First-principles data

## clean (110) face of InAs, reaction Te(C2H5)2(g) → TeC2H5* + C2H5* (dissociative adsorption; TeC2H5 goes to the In atom and C2H5 to the As atom) at two bonded surface atoms (bare In and bare As), 1.57 nm² supercell
r2SCAN+rVV10 results
zero-point vibrational energy (ZPVE) correction to the barrier height, measured from the adsorbed state: -0.06 eV
difference in zero-point energy between the transition state and the separated reactants: -0.05 eV
ΔE_ZPE of adsorption, prior to reaction: 0.01 eV
ZPE contribution to the overall reaction energy, from the separated reactants to the product: 0.01 eV

## otherwise H-covered C(001)-2×1 (diamond), reaction NH2* → NH* + H* (decomposition of an adsorbed fragment; the group's H moves to a surface C atom that is bonded to its site) at the two atoms of one dimer (C-NH2 and bare C), 1.01 nm² supercell
r2SCAN+rVV10 results
ΔZPE‡ from the initial state of the path: -0.16 eV
zero-point vibrational energy (ZPVE) correction to the reaction energy: -0.05 eV

## β-Si3N4(0001) with 6.0 OH and 6.0 NH per nm², etch step (*N)SiF3 + HF(g) + NH3(g) → *NH + NH3(g) + SiF4(g) (HF breaking the last Si-N back bond, with NH3 as the proton's relay; once the site has reacted with 2 HF), 1.50 nm² cell
r2SCAN+rVV10 results
remark: a proton is already shared or passed in the adsorbed state; the adsorbed state has already changed a bond; the surface is metastable, as it has a lower form
ZPE correction to Ea (adsorbed state → TS): -0.10 eV
zero-point correction ΔE_ZPE to the adsorption energy of the co-adsorbed reactant pair: 0.22 eV

## Si(110) with a monolayer of H (one on each outermost Si atom), etch step (*Si)(*SiH)SiBr2 + HBr(g) → (*SiH)SiBr3 + *SiH (HBr breaking the Si-Si back bond; once the site has reacted with 1 HBr), cell area 1.25 nm²
r2SCAN+rVV10 results
ZPE correction to Ea (adsorbed state → TS): -0.03 eV
zero-point correction to the barrier measured from the separated reactants: 0.00 eV
ΔZPE_ads (before reaction): 0.03 eV
ZPE(product) − ZPE(separated reactants): 0.08 eV

## hydroxylated monoclinic HfO2(-111), with 2.3 terminal OH and 2.3 bridging OH per nm², reaction O-H* + TaF5 → O-TaF4* + HF (first ligand exchange), cell area 1.31 nm²
r2SCAN+rVV10 results
ΔZPE (adsorbed reactants → transition state): -0.07 eV
zero-point vibrational energy (ZPVE) correction to the transition state energy with respect to the isolated reactants: -0.01 eV
ΔE_ZPE for reactant adsorption before reaction: 0.06 eV
change in zero-point energy from isolated reactants to isolated products: -0.07 eV

## H-covered Ge(111), reaction SiCl2(g) + H* → SiHCl2* (insertion in a surface bond) at a surface Ge atom, 1.25 nm² cell
r2SCAN+rVV10 results
zero-point vibrational energy (ZPVE) correction to the barrier height, measured from the adsorbed state: 0.00 eV
difference in zero-point energy between the transition state and the separated reactants: 0.00 eV
ΔE_ZPE of adsorption, prior to reaction: 0.00 eV
ZPE contribution to the overall reaction energy, from the separated reactants to the product: 0.08 eV

## Si2N2O (amorphous, surface groups per nm²: 1.7 NH2, 3.4 OH, 3.4 NH), etch step (*NH)2(*O)Si(OH) + HF(g) + HF(g) → (*NH)2SiF(OH) + *OH + HF(g) (HF breaking the Si-O back bond, with a second HF as the proton's relay), Si site with initial bond lengths Si-O 1.62, 1.66 Å and Si-N 1.70, 1.73 Å, breaking the 1.66 Å bond, 1.18 nm² cell
r2SCAN+rVV10 results
remark: one patch of a glass that a learned potential made; one site of one small amorphous model; the surface is metastable, as it has a lower form
ZPE correction to Ea (adsorbed state → TS): 0.04 eV
zero-point correction to the barrier measured from the separated reactants: 0.14 eV
zero-point correction ΔE_ZPE to the adsorption energy of the co-adsorbed reactant pair: 0.10 eV

## GaN(10-10), with one F on each top Ga and one H on each top N, etch step *GaF + *NH + HF(g) + H2O(g) → *GaF-F + *NH-H + H2O(g) (HF splitting its H-F bond over GaF and NH, with H2O as the proton's relay), 0.99 nm² cell
r2SCAN+rVV10 results
remark: the saddle covers only a later part of the step
ZPE correction to Ea (adsorbed state → TS): -0.09 eV
zero-point correction to the barrier measured from the separated reactants: 0.09 eV

## α-quartz SiO2 (10-10) slab, vicinal silanol coverage 7.6 nm⁻², etch step (*O)3Si(OH) + HF(g) + NH3(g) → (*O)3SiF + H2O(g) + NH3(g) (HF replacing OH, with NH3 as the proton's relay), cell area 1.31 nm²
r2SCAN+rVV10 results
remark: a proton is already shared or passed in the adsorbed state; the saddle covers only a later part of the step
ZPE correction to Ea (adsorbed state → TS): -0.08 eV

## bare Pd(111) facet, reaction CoCp(CO)2 → Co(C5H5)(CO)* + CO* (dissociative adsorption), 1.05 nm² supercell
r2SCAN+rVV10 results
remark: r2SCAN+rVV10's magnetism here may be an artefact
zero-point vibrational energy (ZPVE) correction to the barrier height, measured from the adsorbed state: -0.05 eV
difference in zero-point energy between the transition state and the separated reactants: -0.07 eV
ΔE_ZPE of adsorption, prior to reaction: -0.03 eV
ZPE contribution to the overall reaction energy, from the separated reactants to the product: -0.06 eV

## otherwise clean InP(111)A-2×2, reaction H2(g) + Cl* → H* + HCl(g) (exchange with a surface group; the molecule's H atom bonds to the surface group's Cl atom, and the rest of the molecule stays on the surface) at a surface In atom, H adsorbed on a neighbouring P atom, 1.80 nm² slab cell
r2SCAN+rVV10 results
remark: the saddle covers only part of the step
ΔZPE‡ from the initial state of the path: -0.01 eV
difference in zero-point energy between the transition state and the separated reactants: 0.05 eV

## H-terminated Si(111), reaction Cl(g) + H* → HCl(g) (abstraction by a radical) at a surface Si atom, cell area 1.15 nm²
r2SCAN+rVV10 results
remark: a state is metallic, and so sensitive to the k-mesh; other bonds change too; the surface has already gained unpaired spins
ΔZPE (adsorbed reactants → transition state): -0.07 eV

## hydroxylated α-Al2O3(0001), with 15.3 bridging OH per nm², reaction O-H* + AlMe2Cl → O-AlMe2* + HCl (first ligand exchange), cell area 1.37 nm²
r2SCAN+rVV10 results
remark: the saddle may be that of another motion
ΔZPE (adsorbed reactants → transition state): -0.14 eV
zero-point vibrational energy (ZPVE) correction to the transition state energy with respect to the isolated reactants: -0.06 eV

## bare amorphous InGaZnO4, etch step (*Br)(*OH)GaBr2 → the surface without it + GaBr3(g) (GaBr3 leaving; once the site has reacted with 3 HBr), at the Ga that starts bonded to O at 1.93, Br at 2.28, Br at 2.28 and Br at 2.39 Å, whose 1.93 Å bond breaks, 1.16 nm² cell
r2SCAN+rVV10 results
remark: it's only for a move to another site; one patch of a glass that a learned potential made; the saddle may be that of another motion
zero-point energy correction to the activation energy: -0.04 eV

## clean (10-10) face of AlN, reaction N2H4(g) → NH2* + NH2* (dissociative adsorption; NH2 goes to the Al atom and NH2 to the N atom) at two bonded surface atoms (bare Al and bare N), 1.23 nm² supercell
r2SCAN+rVV10 results
zero-point vibrational energy (ZPVE) correction to the barrier height, measured from the adsorbed state: -0.19 eV
difference in zero-point energy between the transition state and the separated reactants: -0.11 eV
ΔE_ZPE of adsorption, prior to reaction: 0.08 eV

## bare anatase TiO2(101), ligand transfer O* + MoF6 → O-MoF5* + F*, which hands F to a top Ti atom (originally bonded to 5 O), 1.55 nm² cell
r2SCAN+rVV10 results
ΔZPE of activation from the adsorbed state: 0.00 eV
ΔZPE‡ (separated reactants → TS): 0.02 eV
zero-point vibrational energy correction to the adsorption energy before reaction: 0.02 eV
ZPE(product) − ZPE(separated reactants): 0.03 eV

## bare Rh(111), reaction ZnEt* → Zn* + Et* (further dissociation; following ZnEt2 → ZnEt* + Et*; the grafted Zn is bonded to three Rh of the surface), 0.99 nm² cell
r2SCAN+rVV10 results
remark: r2SCAN+rVV10's magnetism here may be an artefact
ΔZPE‡: -0.03 eV
zero-point vibrational energy (ZPVE) correction to the reaction energy: -0.03 eV

## bare W(110) facet, reaction SiH2* → SiH* + H* (further dissociation; following SiH4 → SiH3* + H* and then SiH3* → SiH2* + H*; the grafted Si is bonded to four W of the surface), 1.13 nm² supercell
r2SCAN+rVV10 results
ΔZPE‡: -0.05 eV
zero-point vibrational energy (ZPVE) correction to the reaction energy: 0.00 eV

## Si0.5Ge0.5(100) (2×1) reconstruction with one Cl on each atom of the dimers, etch step (*Ge)2(*GeCl)SiCl + Cl(g) → (*Ge)2SiCl2 + *GeCl• (Cl• breaking the Si-Ge dimer bond, from the Si side), initial first coordination shell of one Si: Cl at 2.04 Å and Ge at 2.38, 2.39, 2.46 Å, in-plane cell area 1.22 nm²
r2SCAN+rVV10 results
remark: its electronic state is in doubt; one random arrangement of the alloy
ZPVE correction to the energy barrier measured from the first point of the pathway: -0.01 eV

## adsorbate-free GaSb(110), etch step *SbH + HBr(g) → Br (on 1 Ga) + *SbH-H (HBr splitting its H-Br bond; once the site has reacted with 1 HBr), cell area 1.58 nm²
r2SCAN+rVV10 results
ZPE correction to Ea (adsorbed state → TS): -0.05 eV
zero-point correction to the barrier measured from the separated reactants: -0.05 eV
ΔZPE_ads (before reaction): 0 eV
ZPE(product) − ZPE(separated reactants): 0.02 eV